Q: What does DFT-HSE06 give for Cd8Mg2SeSTe8 (space group P1)?
A: The mixing enthalpy with respect to Cm Cd4MgSTe4 and Cm Cd4MgSeTe4 is 0.143 meV/atom.